compound	space group	system	theory	remark	result
PtNi2GeSi2	Pmm2	-	PET-OMat-S (machine-learned potential)	-	lowest optical phonon frequency at Γ (imaginary shown as negative) 49.63 1/cm
monoclinic FeCo<sub>2</sub>Ni<sub>3</sub>	C2/m	P = 20 GPa	DFT-LDA	-	magnetic moment per atom 1.21 μ_B/atom
Hf5C2N3	R-3m	-	GGA-PBE	-	length of lattice vector a 3.243 Å; c-axis length 39.63 Å; calculated density 13.22 g/cm³; mean distance to the closest neighbouring atom 2.276 Å
orthorhombic CdHgBr<sub>2</sub>I<sub>2</sub>	Pmm2	-	PBE+D3(BJ)	doubtful	harmonic average of the effective mass of holes over crystal directions 0.646 mₑ